Simulation summary

formula; space group; functional; remark; result
inverse perovskite Ti3InN; -; r2SCAN meta-GGA; -; "maximum local magnetic moment 0.39 μB; μ0M 0.00 T; modulus of the electron spin polarization P(EF) 0.00 %; energy gain of the FM state over the most stable alternative spin configuration -16 meV per magnetic atom"
CaGa4; No. 139; r2SCAN meta-GGA; -; E_form -0.42 eV/atom
HfTi5C5; No. 12; DFT (PBEsol); -; bulk modulus K 224 GPa
BaCu2O2 (100); No. 141; DFT (PBEsol); may be polar; E_surf 0.81 J m⁻²
Sc2AsSe; No. 141; r2SCAN meta-GGA; -; E_form -1.76 eV/atom
LiAg17In9Al9O36; No. 156; r2SCANh; -; E_form -1.65 eV/atom
Li4Sn3O8; No. 213; r2SCAN meta-GGA; -; "crystallographic density Dx 5.24 g/cc; energy above the convex hull of competing phases 48 meV/atom; energy of cohesion 4.56 eV/atom"
SrZn11; No. 141; RPBE; −0.33 eV and −0.42 eV on other faces; ΔE_CO* (RPBE) -0.20 eV
PbMg15Nb32O96; C2; r2SCAN meta-GGA; -; net magnetization 0.00 Bohr magnetons per atom
BaAu4Sn12; No. 204; r2SCAN meta-GGA; -; E_form -0.23 eV/atom
Pd2ThO4; No. 88; r2SCAN meta-GGA; -; calculated bandgap 0.81 eV
Ca6Bi3O2; No. 139; r2SCAN+rVV10; -; "elongation of the equilibrium crystal shape 1; flatness of the crystal's equilibrium form 1.409; fractional area of the dominant set of symmetry-equivalent faces on the Wulff polyhedron 39 %; ⟨γ⟩_Wulff 0.66 J m⁻²; formation energy of a 5 nm nanoparticle -1.663 eV/atom; Wulff shape sphericity Ψ 0.89"